We ran r2SCAN+U on SrCeScO4 in Cmc21 and found that its energy of formation is -3.63 eV per atom. When MnBr in P21/m is calculated with r2SCAN+U+rVV10, the energy of formation is -0.65 eV per atom. We ran r²SCAN on Pb2AlTaO6 in Fm-3m and found that its energy of formation is -2.43 eV per atom. When cesium bromate (CsBrO3) in R3m is calculated with r2SCAN0, the energy of formation is -0.62 eV per atom. Experiment gives CsBrO3 (R3m) a formation enthalpy of -89.82 kcal/mol (298 K). We ran r2SCAN+rVV10 on MnScSb2O6 in P1 and found that its energy of formation is -2.18 eV per atom. When LaNb3O6 in Cm is calculated with r²SCAN, the energy of formation is -2.97 eV per atom. We ran r²SCAN on zavaritskite (bismuth oxyfluoride) and found that its energy of formation is -1.94 eV per atom. We ran HSE on vanadium monoselenide (VSe) in P63/mmc and found that its energy of formation is -1.43 eV per atom.